First-principles data

formula  symmetry  case  method  remark  result
zinc-blende BP  F-43m  Cl on P's site  DD-RSH-CAM  unreliable, as a larger cell changes the relaxation energy greatly  average phonon energy for electron capture in charge state +2 57 meV
diamond cubic Si  -  substitutional gadolinium atom  HSE06  not converged with the cell's size; a charge may not be stable; unreliable, as a larger cell changes the relaxation energy greatly; not checked against measurements  ⟨ħω⟩ (h⁺ capture, initial q = -1) 25 meV
zinc blende Ge0.5Si0.5  -  silicon-site palladium  r2SCAN with HSE06 band edges  unreliable, as a larger cell changes the relaxation energy greatly  ⟨ħω⟩ (h⁺ capture, initial q = -1) 30 meV
zinc-blende GaAs  F-43m  interstitial Mn  HSE06  a lower state may be missing; unreliable, as a larger cell changes the relaxation energy greatly; this method missed its lab check on levels  ⟨ħω⟩ (h⁺ capture, initial q = +1) 22 meV
AlSb  F-43m  Mo on Al's site  r2SCAN+rVV10 with HSE06 band edges  unreliable, as a larger cell changes the relaxation energy greatly  average phonon energy for electron capture in charge state +1 25 meV
diamond-cubic Ge  Fd-3m, #227  tantalum in an interstitial position  DD-RSH-CAM  an unsure finite-size correction; a lower state may be missing; unreliable, as a larger cell changes the relaxation energy greatly; this method missed its lab check on levels  ⟨ħω⟩ (h⁺ capture, initial q = 0) 18 meV
alpha-SnO  P4/nmm  interstitial Ti  DD-RSH-CAM  an unsure finite-size correction; a lower state may be missing; unreliable, as a larger cell changes the relaxation energy greatly; this method missed its lab check on levels  ⟨ħω⟩ (h⁺ capture, initial q = +1) 41 meV
tetragonal ordered Ge0.25Si0.75  P-4m2, #115  germanium-site cobalt, an ordered alloy  DD-RSH-CAM  unreliable, as a larger cell changes the relaxation energy greatly; this method missed its lab check on levels  average phonon energy for electron capture in charge state 0 31 meV
zinc-blende InP  F-43m  Cr on In's site  DD-RSH-CAM  may be too deep; unreliable, as a larger cell changes the relaxation energy greatly; this method missed its lab check on levels  average phonon energy for electron capture in charge state 0 32 meV